Simulation summary

vacancy-mediated diffusion of substitutional S paired with a vacancy on the Al sublattice along the Σ3 (112)[1-10] symmetric tilt boundary of CsCl-type IrAl; r²SCAN (remark: not checked against measurements); segregation energy from the same defect in bulk IrAl (negative if bound) -1.13 eV
diffusion of the interstitial H along the coincidence interface of IrAl(110) with Ta-terminated WC-type TaN(0001), 9:16 lattice match, 5.9° rotation, strains of -0.4% and -4.2% in TaN; GGA-PBEsol (remark: the same calculation in r2SCAN missed its lab check; an idealized interface); segregation energy from the same defect in bulk IrAl (negative if bound) -1.51 eV